Computed values

When an In atom (neighbours O at 2.08, 2.16, 2.17, 2.20, 2.25 and 2.32 Å; nearest metal Ga at 2.97 Å; 4.4 Å from the defect) at an O vacancy holding two H (charge +1; as two H on metals; the missing O was bonded to 2 In, 1 Ga and 1 Zn; nearest metals Ga at 2.1 Å, In at 2.2 Å, Zn at 2.3 Å, In at 2.5 Å and Zn at 3.2 Å) in amorphous InGaZnO4 is calculated with DFT (r2SCAN) (remark: a learned potential made the glass; the structure isn't a minimum in HSE06; this method's Ga and In couplings were 30 to 70% too small in two measured radicals; the isotropic part lacks core polarization; this form is never the stable one in HSE06), the ¹¹⁵In isotropic hyperfine coupling constant is -47.7 MHz, the smallest-magnitude eigenvalue of the In-115 hyperfine matrix is -34.5 MHz, the principal value of A(¹¹⁵In) with the second-largest magnitude is -53.5 MHz and the strongest principal hyperfine coupling to the indium-115 nucleus is -55.2 MHz.